Computed values

PdTa2S3Se3 [Cm, monoclinic], two-dimensional (2D) nanosheet, 1L by r²SCAN (remark: doubtful: it includes the strain energy of another functional's geometry) → ΔEf -0.88 eV atom⁻¹
hcp Co [P6_3/mmc, hexagonal], (10-10) surface plane, 8.6 Å thick film by GGA-PBE → average nearest-neighbor distance 2.443 Å, z_max − z_min of the slab's atomic positions 7.036 Å, shortest interatomic distance 2.427 Å
antifluorite Be2B [Fm-3m], (111) surface, 10.6 Å film by PBEsol+D3(BJ) → electron work function 4.61 eV
K2AgBi [Cmcm, orthorhombic] by GGA-PBE → hole effective mass (harmonic mean over directions) 1.260 m_e, Voigt–Reuss–Hill shear modulus 8.08 GPa, Young's modulus (Voigt–Reuss–Hill average) 20.67 GPa, Poisson's ratio from the Hill-averaged bulk and shear moduli 0.280, isotropic aggregate VP 2.443 km s⁻¹, polycrystalline transverse sound velocity 1.351 km s⁻¹
NiCdSn2, slab model of the (10-10) surface, film thickness ~7 Å, plane indexed on the ordered lattice, Ge replacing the outermost Sn atoms by GGA-PBE → electron work function 4.24 eV
GeSiO4 [Cmmm, orthorhombic], (010) surface plane, 9.2 Å thick film by GGA-PBEsol → electron affinity χ 5.48 eV
MoAlB MAB phase [Cmcm], Cd substituting for Al, 1 in 10 by GGA-PBEsol → density of states within about 0.4 eV of the Fermi energy 0.225 states/eV per atom
InAlPAs [Pm, monoclinic], (010) surface plane, 6.1 Å thick film by GGA-PBEsol → valence band maximum below the vacuum level 5.29 eV